DFT results

* NiBr₂, 2D sheet: PBE+D3(BJ) ionization energy 5.92 eV
* Ga₂TeSe, 2D sheet, 180°-twisted bilayer, Se-on-Ga stacking: PBE+D3 (remark: doubtful) ionization energy 4.69 eV
* PbBi2Te4, sheet, two layers, parallel, Te over Bi: r²SCAN+rVV10 ionization energy 5.31 eV
* BiSbSe₃, 2D sheet, 180°-twisted bilayer, Se-on-Sb stacking: PBEsol+D3 (remark: doubtful) ionization energy 5.50 eV
* NiClBr, 2D sheet: MS2 (remark: doubtful) ionization energy 6.45 eV
* Al₂SeS, 2D sheet, bilayer, parallel stacking, Se over S: LDA ionization energy 5.79 eV
* GeSb₂Se₄, 2D sheet: rSCAN (remark: doubtful) ionization energy 5.86 eV
* BSb, 2D sheet: rev-vdW-DF2 ionization energy 4.69 eV
* GaInSSe, 2D sheet, 180°-twisted bilayer, S-on-Ga stacking: PBE+D3(BJ) (remark: doubtful) ionization energy 5.29 eV
* MoSe₂, 2D sheet: LDA ionization energy 5.40 eV
* BiSbTe₃, 2D sheet, bilayer, 0° twist, Te atop Te: PBEsol+D3(BJ) ionization energy 4.88 eV
* BeSiCS, 2D sheet: PBE+D3 (remark: doubtful) ionization energy 4.87 eV
* WO2, sheet, two layers, turned 180°, O over W: rev-vdW-DF2 ionization energy 6.49 eV
* WSSe, sheet, two layers, turned 180°, Se over S: LDA (remark: doubtful) ionization energy 5.87 eV
* MoSSe, 2D sheet, bilayer, one layer rotated by 180°, S at the hollow site: HSEsol (remark: doubtful) ionization energy 4.97 eV
* PtSe₂, 2D sheet, bilayer, parallel stacking, Se over Pt: HSE06 ionization energy 5.66 eV
* In₂SeS, 2D sheet: LDA (remark: doubtful) ionization energy 6.49 eV
* GaInS₂, 2D sheet, bilayer, one layer rotated by 180°, S directly above S: r²SCAN+D3(BJ) (remark: doubtful) ionization energy 6.04 eV
* InTe, 2D sheet, bilayer, 0° twist, Te atop Te: r²SCAN+D3(BJ) ionization energy 5.43 eV
* GaS, 2D sheet, bilayer, one layer rotated by 180°, S at the hollow site: optB88-vdW ionization energy 5.93 eV
* BN, 2D sheet: PBE+D2 ionization energy 5.82 eV
* WSe2, sheet, two layers, turned 180°, Se over a hollow: PBE ionization energy 4.89 eV
* BiSbSTe₂, 2D sheet, bilayer, 0° twist, Te atop Te: PBE+D3(BJ) (remark: doubtful) ionization energy 5.90 eV
* MoTe₂, 2D sheet, bilayer, 0° twist, Te atop Te: rev-vdW-DF2 ionization energy 5.08 eV
* PtS₂, 2D sheet, bilayer, 180° twist, S above subsurface S: PBE+D3(BJ) (remark: doubtful) ionization energy 5.66 eV
* PbSb₂Te₄, 2D sheet, 180°-twisted bilayer, Te-on-Sb stacking: HSEsol (remark: doubtful: the run may have ended in a false, metastable or unconverged electronic or spin state) ionization energy 5.04 eV
* Ge₂SbScSe₅, 2D sheet: rev-vdW-DF2 (remark: doubtful) ionization energy 5.10 eV
* Ga₂SeS, 2D sheet, bilayer, parallel stacking, S over Ga: PBE+D3(BJ) (remark: doubtful) ionization energy 5.45 eV
* SnS₂, 2D sheet: r²SCAN+D3(BJ) ionization energy 7.08 eV
* Sb₂Se₂Te, 2D sheet, bilayer, parallel stacking, Se over Te: PBE+D3(BJ) (remark: doubtful) ionization energy 4.46 eV
* Y2Te2Se, sheet, two layers, parallel, Te over Y: r²SCAN+D3(BJ)-ATM ionization energy 6.14 eV
* GeC, sheet, two layers, parallel, C over C: rev-vdW-DF2 ionization energy 4.87 eV